Calculated properties

Calculations on oxygen vacancy near the a-SiO$_{2}$/a-InGaZnO$_{4}$ interface (model 2) (interface 1, depth 6.6 Å into a-InGaZnO$_{4}$, CN(Ga) = 3, CN(In) = 1) with HISS (remark: one site in one model; a metastable level in HSE06; the glass itself may hold the carrier; a nearby site is lower; a lower state of another sort isn't counted; a lower structure may be missing; the same calculation in HSE06 missed its lab check) yield a transition level above valence band of amorphous InGaZnO4 (+2/+1) of 3.19 eV.